Computed values

rev-vdW-DF2 gives an ordered monolayer of the phosphonic acid C12H27O3P (R-PO(OH)2 → RPO3H* + H*, R = dodecyl, H* on a surface anion) on bare rutile GeO2(110) (molecular coverage 4.2 nm⁻², 3 per periodic cell) (remark: not checked against measurements; sensitive to the slab's thickness; not every molecule is bonded to the surface; a proton has passed between the heads, so the equation gives their average form) a reaction energy per molecule relative to the uncoated surface and gas-phase molecules (negative = favorable) of -3.26 eV and an area-normalized reaction energy with respect to the uncoated substrate and the vapor (negative values favorable) of -13.7 eV/nm². optB88-vdW on rev-vdW-DF2 geometries predicts that an ordered monolayer of the carboxylic acid C13H23F3O2 (R-COOH → RCOO* + H*, R = 12,12,12-trifluorododecyl, H* on a surface anion) on clean AlN(10-10) surface (molecular coverage 2.59 nm⁻², 2 per periodic cell) (remark: not checked against measurements) has a reaction energy per molecule relative to the uncoated surface and gas-phase molecules (negative = favorable) of -5.93 eV.